Simulation summary

baddeleyite-type hafnium(IV) oxide, defect pair of tantalum on the hafnium site and aluminum on the hafnium site, charge 0, atom: Ta with 7 O at 1.95 to 2.26 Å, part of the defect | HSE06 ΔSCF on r2SCAN geometries (remark: such values missed their lab check, which had only other elements; the frozen core may make Ta's shifts 10 to 20% too large) | Ta 4f binding energy minus that of tantalum substituting for hafnium in charge state +1 -0.45 eV
amorphous In-Ga-Zn-O (In:Ga:Zn = 10:1:1), Zn atom (bonded to 3 O; to 4 O without the defect; 3.47 Å from the defect) at an O vacancy with one H 2.6 Å away (charge -1; as H on metal; the missing O was bonded to 3 In; the metals nearest to the vacant site are In at 1.9 Å, In at 2.2 Å, In at 2.3 Å, In at 2.9 Å and Zn at 3.2 Å) | DFT (r2SCAN) (remark: such values missed their lab check; a learned potential made the glass; it may ionize in a larger cell; metals trap two of the electrons, and in HSE06 such forms are almost never as stable as charge +1) | electric quadrupole interaction constant C_Q(⁶⁷Zn) 49.9 MHz | EFG asymmetry parameter η 0.25